Calculated properties

Pd4CoIr7 (C2) / DFT-PBEsol / average of the 12 shortest interatomic distances from the Pd site 2.706 Å
ScZrP2 (No. 166) / DFT-r2SCAN / formation energy from the elements -1.63 eV per atom
Ta3MnIr4 (No. 65) / DFT-r2SCAN / cell volume per atom 15.4 A^3/atom
KMgBiI6 (No. 149), +1.5% biaxial strain in the (0001) plane, other dimensions held / DFT-r2SCAN (remark: doubtful) / m_e* 1.20 m_0